{"compound": "YMn2Sn2", "space_group": "I4/mmm", "method": "DFT-PBEsol", "remark": "not the ground state", "formation energy [eV per atom]": -0.2}
{"compound": "Pd2CuSn4", "space_group": "R-3m", "system": "+2% biaxial strain in the (11-20) plane", "method": "DFT-HSE06", "density of states within about 0.2 eV of the Fermi level [states/eV per atom]": 0.295, "energy relative to the unstrained cell [meV/atom]": 5.966, "mean in-plane stress, positive in tension [GPa]": 2.227}
{"compound": "NaK5P2 (sodium potassium phosphide)", "space_group": "P3m1", "method": "PBEsol+D3(BJ)", "formation energy [eV per atom]": -0.3}
{"compound": "YbAsO4", "space_group": "I41/amd", "system": "+1.5% uniaxial strain along [001]", "method": "MS0", "remark": "doubtful", "hole mass (harmonic mean over directions) [m_e]": 2.811}
{"compound": "BaAuAlH6", "space_group": "F-43m", "method": "r2SCAN+D4", "volume [Å³ per atom]": 13}
{"compound": "CdZn4Se3Te2", "space_group": "Cm", "system": "+1.6% (001) biaxial strain", "method": "DFT-PBEsol", "mean electron effective mass [electron masses]": 0.07}
{"compound": "KIn2TiCl6 (potassium indium titanium chloride)", "space_group": "R3", "method": "BLYP", "density of states within about 0.2 eV of the Fermi level [states/eV per atom]": 0.710, "spin polarisation near the Fermi level [%]": 100, "largest spin moment on one atom [μB]": 0.953}
{"compound": "Cs2KInF4", "space_group": "Cm", "method": "DFT-PBEsol", "elastic Debye temperature [K]": 142.1}
{"compound": "Sn3Si (tin silicide)", "space_group": "Pmma", "method": "MACE-MPA-0 (machine-learned potential)", "formation energy [eV per atom]": 0.1}
{"compound": "zinc hexafluorogermanate", "space_group": "P-31c", "method": "SCAN", "remark": "doubtful: it includes the strain energy of another functional's geometry", "formation energy [eV per atom]": -2.6}
{"compound": "Cs2KPb2Cl8 (cesium potassium lead chloride)", "space_group": "P-1", "method": "DFT-r2SCAN", "remark": "doubtful: the average over energy may be far from the value at the Fermi level itself, and can even change the other way", "density of states within about 0.4 eV of the Fermi level [states/eV per atom]": 0.272}
{"compound": "thiourea (CH4N2S) phase VI", "space_group": "Pnma", "method": "r2SCAN+D3(BJ)-ATM", "hole mass (harmonic mean over directions) [m_e]": 2.175}
{"compound": "Hf3PtS4Te4", "space_group": "P2/m", "system": "+1% (100) biaxial strain", "method": "MVS", "density of states within about 0.4 eV of the Fermi level [states/eV per atom]": 0.222}
{"compound": "LaLuTa2N4O2", "space_group": "Fmm2", "method": "r2SCAN+rVV10", "remark": "doubtful: it includes the strain energy of another functional's geometry", "formation energy [eV per atom]": -2.2}
{"compound": "MgScAlTe4", "space_group": "I-4", "system": "+0.5% uniaxial strain along [110]", "method": "DFT-PBEsol", "mean electron effective mass [electron masses]": 0.51}
{"compound": "Li2SrGeSe4", "space_group": "I-42m", "system": "at a pressure of 0.5 GPa", "method": "DFT-HSE06", "lattice constant a [Å]": 6.871, "lattice constant c [Å]": 8.082, "density [g/cm³]": 4.265, "mean distance to the nearest neighbour [Å]": 2.514, "shortest distance from Sr to its first shell of neighbours [Å]": 3.229, "longest distance from Sr to its first shell of neighbours [Å]": 3.311}
{"compound": "silver chromium thiophosphate", "space_group": "P2/c", "system": "-1.2% strain applied along the [001] axis", "method": "HSE12s", "remark": "not the ground state", "net magnetic moment [μB per atom]": 0.3}
{"compound": "Co6Pt2SiGe3", "space_group": "P3m1", "method": "PET-OMat-S (machine-learned potential)", "formation energy [eV per atom]": -0.2}
{"compound": "HfPt2", "space_group": "I4/mmm", "method": "RPA@r2SCAN", "formation energy [eV per atom]": -1.1}
{"compound": "MnCu5As (manganese copper arsenide)", "space_group": "P4/mmm", "method": "MGGAC", "net magnetic moment [μB per atom]": 0.6}
{"compound": "CeNiMg3Al intermetallic", "space_group": "Cmcm", "method": "DFT (LDA)", "net magnetic moment [μB per atom]": 0.1}
{"compound": "CuMoF6 (copper molybdenum fluoride)", "space_group": "P63/mmc", "method": "DFT-r2SCAN", "net magnetic moment [μB per atom]": 0.1}
{"compound": "HfV2N3", "space_group": "P21/m", "method": "DFT-HSE06", "density of states within about 0.4 eV of the Fermi level [states/eV per atom]": 0.117}
{"compound": "PdOF3", "space_group": "C2/m", "method": "DFT (LDA)", "volume [Å³ per atom]": 12}